Computed values

We ran DFT (r2SCAN) on tetragonal Y2Pd9Zn in No. 123 and found that its maximum ρλ over the transport axes is 21.6 ×10⁻¹⁶ Ω m².
We ran DFT (r2SCAN) on orthorhombic Ca3Cu6P5 in No. 59 and found that its first-neighbor distance r(Cu–P) is 2.34 Å and its first-neighbor distance r(Ca–P) is 2.94 Å.
When triclinic AgScW2O8 in No. 1 is calculated with DFT (r2SCAN), the first-neighbor distance r(W–O) is 1.73 Å, the first-neighbor distance r(Sc–O) is 2.08 Å and the first-neighbor distance r(Ag–O) is 2.23 Å.
When cubic SrCaMnWO6 in No. 216 is calculated with r2SCAN+U, the AFM ordering temperature (TN) is 16 K, the T_MFA is 28 K, the ΘCW is -93 K, the spin-wave bandwidth is 6.3 meV, the max. magnon speed is 4.4 km/s and the slowest spin-wave velocity vsw is 1.9 km/s.
We ran DFT (r2SCAN) on trigonal Au2Zn7 in No. 164 and found that its L* (CIELAB colour) is 89, its CIELAB a* is 0.00, its yellowness (b*) is 1 and its C* (CIELAB color) is 1.
When monoclinic SrNi(CN)4·5H2O in No. 12 is calculated with r2SCAN+rVV10, the effective density of states at the valence band edge at 300 K is 5.2e+20 per cm³ and the energy offset between the first and second valence bands is 0.70 eV.
We ran DFT (r2SCAN) on hexagonal LaIrGa in No. 189 and found that its maximum ρλ over the transport axes is 21.6 ×10⁻¹⁶ Ω m².
When hexagonal La10Sn3As3 in No. 189 is calculated with DFT (r2SCAN), the orbital-resolved DOS at EF for La 5d (eV⁻¹ per La atom) is 0.97, the orbital-resolved DOS at EF for La 4f (eV⁻¹ per La atom) is 0.086, the orbital-resolved DOS at EF for Sn 5s (eV⁻¹ per Sn atom) is 0.013, the orbital-resolved DOS at EF for Sn 5p (eV⁻¹ per Sn atom) is 0.22, the orbital-resolved DOS at EF for As 4s (eV⁻¹ per As atom) is 0.008 and the orbital-resolved DOS at EF for As 4p (eV⁻¹ per As atom) is 0.062.
When beta-RuP4 in No. 2 is calculated with DFT (r2SCAN), the average Ru Bader charge is 0.18 e and the average P Bader charge is -0.04 e.
We ran hybrid DFT (HSE06) on tetragonal Co2CrGe in No. 123 and found that its computed VBM–CBM gap is 0.00 eV.
When triclinic Li2CuP4O12 in No. 2 is calculated with DFT (r2SCAN), the first-neighbor distance r(P–O) is 1.47 Å, the first-neighbor distance r(Cu–O) is 1.92 Å and the first-neighbor distance r(Li–O) is 1.95 Å.
We ran DFT (r2SCAN) on Zr5Fe3 in P4/mmm and found that its g(EF) is 1.00 per eV per atom.